Computed values

Calculations on CsRbAuCl in R3m with DFT-PBEsol yield an elastic Debye temperature of 109.2 K.
Calculations on Ga4PAs2Sb in P-42m, No. 111 with BEEF-vdW yield a calculated widest gap near the Fermi level of 0.201 eV and a calculated gap between filled and empty levels of 0.201 eV.
With r²SCAN+rVV10, we obtain for P substituting for Se (site 1 of 3) in Rb2Sb2SSe3 in P1 (1 in 12) (remark: doubtful: it includes the strain energy of another functional's geometry) a substitution energy of 2.04 eV.
Calculations on a chromium dopant on a tungsten site (Cr_{W}) in WTi2VC4 (tungsten titanium vanadium carbide) in P-1, No. 2 (1 in 4) with DFT (r2SCAN) yield a lattice constant a of 3.019 Å, a lattice constant b of 5.227 Å, a lattice constant c of 5.250 Å, a mean distance from the doped site to its 6 nearest neighbours of 2.120 Å and a change in volume per atom of -0.865 %.
Calculations on a neutral missing rubidium atom (v_{Rb}) in RbLiCrO4 (rubidium lithium chromium oxide) in P31c, No. 159 (42-atom cell) with DFT-PBEsol yield a net spin moment of the cell of 1 μB and a largest spin moment on one atom of 0.068 μB.
With HSEsol, we obtain for the Mg2Cd3STe4(100) surface in Imm2, No. 44 (4.5 Å film) a calculated smallest direct gap of 3.208 eV.
Calculations on a neutral missing indium atom (v_{In}) (site 4 of 4) in In4GaAl3N8 (indium gallium aluminum nitride) in Pm, No. 6 (32-atom cell, from the pure elements) with DFT (r2SCAN) yield a formation energy of 6.15 eV.
Calculations on CsCl-type VRu with AM05 yield a density of states within about 0.4 eV of the Fermi level of 1.695 states/eV per atom.
Calculations on an atomically thin sheet of 1T-chromium ditelluride in P-3m1, No. 164 (2 layers) with rev-vdW-DF2 yield a density of states within about 0.2 eV of the Fermi level of 0.627 states/eV per atom, a spin polarisation near the Fermi level of 50.55 % and a largest spin moment on one atom of 2.682 μB.
With hybrid DFT (HSE06), we obtain for a slab model of the (100) surface of Sr2ZnPAs (about 14 Å thick (on the ordered crystal's own axes), with Bi for the outermost P) (remark: doubtful: this k-mesh is coarse for a metal) a work function of 3.18 eV.
Calculations on an atomically thin sheet of AuCoF6 (gold cobalt fluoride) in P-1, No. 2 (2 layers) with r²SCAN+rVV10 yield a cleavage energy of 0.41 J/m2.
With HSE06+D3, we obtain for a sheet of β-As2Te3 in R-3m (2 layers) a calculated band gap of 0.72 eV. In experiments on bulk As2Te3 (amorphous), the optical gap is 0.83 eV (298 K, Tauc gap).
Calculations on the Hf-Zr-Mo-Zn compound HfZrMoZn in F-43m, No. 216 with DFT (r2SCAN) yield a density of states within about 0.2 eV of the Fermi level of 0.829 states/eV per atom and a mean Fermi velocity of 3.729 10⁵ m/s.
With optPBE-vdW, we obtain for a neutral In-on-Ti antisite in Ti3Rh2In3 in P-62m (24-atom cell) a density of states within about 0.4 eV of the Fermi level of 0.679 states/eV per atom.
Calculations on a hafnium dopant on a zirconium site (Hf_{Zr}) (site 1 of 2) in Zr3N2 (zirconium nitride) in C2/m, No. 12 (1 in 21) with DFT-PBEsol yield a density of states within about 0.4 eV of the Fermi level of 0.447 states/eV per atom.
Calculations on a neutral missing tin atom (v_{Sn}) (4-fold site) in Sn2Ge3SiN8 in R3m, No. 160 (28-atom cell, from the pure elements) with DFT-PBEsol yield a formation energy of 7.88 eV.
Calculations on the Ti-Cu-Al compound TiCu2Al in Fm-3m, No. 225 with PBEsol+DMFT yield a largest lasting moment of a d shell in the paramagnet of 0.132 μB, a largest instantaneous moment of a d shell of 1.661 μB and a mass enhancement of the quasiparticles of 1.150.
With DFT (r2SCAN), we obtain for Ga substituting for Zn in Sr2MnZnO2S2 in Cm (1 in 4) (remark: doubtful) a net spin moment of the cell of 0.125 μB and a largest spin moment on one atom of 3.909 μB.
With AM05, we obtain for the (101) surface of VWSn in I4/mmm (6.2 Å film) a work function of 3.38 eV.
With DFT (r2SCAN), we obtain for an arsenic dopant on a mercury site (As_{Hg}) (site 1 of 2) in Cd4Hg2SSe5 in R3, No. 146 (1 in 4) (remark: doubtful) a substitution energy of 2.20 eV.
Calculations on LaSeO3F in P2_1/m, No. 11 with hybrid DFT (HSE06) yield a lattice constant a of 4.695 Å, a lattice constant b of 7.396 Å, a lattice constant c of 6.825 Å, a density of 4.020 g/cm³, a mean distance to the nearest neighbour of 1.903 Å and a β of the conventional cell of 96.72 °.
With SevenNet-0 (machine-learned potential), we obtain for a neutral missing selenium atom (v_{Se}) (site 1 of 2) in scandium monoselenide in P6_3/mmc, No. 194 (32-atom cell, Sc-rich) a formation energy of 0.34 eV.
With LAK, we obtain for the (11-20) surface plane of MgBe2P2 (magnesium beryllium phosphide) in P-3m1, No. 164 (5.4 Å film) an ionization potential of 5.25 eV.
Calculations on the Cd3STe2(100) surface in Imm2, No. 44 (11.1 Å film) with DFT (r2SCAN) yield an ionization potential of 5.72 eV.